According to GGA-PBE, CsCl-type CoAl (uniaxial strain ∥ [111]: +2%) has a DOS near EF (about ±0.2 eV) of 0.459 states/eV per atom, a Fermi-surface average of vF of 3.023 10⁵ m/s, an elastic strain energy of 4.524 meV per atom and a stress along the uniaxial loading direction (positive for tension) of 6.164 GPa. At the DFT-LDA level, TaMo3N4 (P2/m) shows a DOS near EF (about ±0.2 eV) of 0.484 states/eV per atom. At the TPSS level, Ag2CuSn (Pmm2) (uniaxial strain ∥ [001]: +1%) shows a DOS near EF (about ±0.2 eV) of 0.274 states/eV per atom. According to r²SCAN, Ni3Au3Sn2 (Pmm2) has a DOS near EF (about ±0.2 eV) of 0.553 states/eV per atom. At the DFT-LDA level, CsCl-type LiAu shows a DOS near EF (about ±0.2 eV) of 0.240 states/eV per atom. According to GGA-PBEsol, TiPdSi2 (P21/m) (+1.2% [001]/[010] shear strain) has a DOS near EF (about ±0.2 eV) of 0.333 states/eV per atom, an elastic strain energy of 0.545 meV per atom and a shear component of the stress tensor of 0.992 GPa. At the GGA-PBEsol level, Cu3Zn2S5 (I4/mmm) shows a DOS near EF (about ±0.2 eV) of 0.449 states/eV per atom. At the DFT-LDA level, Mn6NaZnN2 (P4/mmm) shows a DOS near EF (about ±0.2 eV) of 0.983 states/eV per atom, a spin polarisation of the electronic states near the Fermi level of -10.93 % and a largest local spin magnetic moment μ_spin of 2.485 Bohr magnetons. According to GGA-PBE, Ta3Sb (Pm-3n) (remark: doubtful) has a DOS near EF (about ±0.2 eV) of 0.376 states/eV per atom. According to DFT-LDA, Hf4Al2CN (P-3m1) has a DOS near EF (about ±0.2 eV) of 0.346 states/eV per atom. At the GGA-PBEsol level, Li2Fe2CS (P4mm) shows a DOS near EF (about ±0.2 eV) of 0.508 states/eV per atom. At the GGA-PBEsol level, Ta4Ru2N3 (C2/m) (+1.5% biaxial strain in the (001) plane, other dimensions held) shows a DOS near EF (about ±0.2 eV) of 0.597 states/eV per atom, an elastic strain energy of 10.83 meV per atom and a direction-averaged in-plane stress σip (positive for tension) of 9.210 GPa. According to DFT-LDA, NbMoN2 (Pmm2) has a DOS near EF (about ±0.2 eV) of 0.392 states/eV per atom. According to WC, Ba2Sb (I4/mmm) (+3.6% [110]/[001] shear strain) has a DOS near EF (about ±0.2 eV) of 0.608 states/eV per atom. According to r2SCAN+rVV10, FeB-type YNi has a DOS near EF (about ±0.2 eV) of 0.694 states/eV per atom. At the GGA-PBEsol level, PbSi2 (I-4m2) (at the lattice parameters of SnSi2) (remark: doubtful) shows a DOS near EF (about ±0.2 eV) of 0.067 states/eV per atom.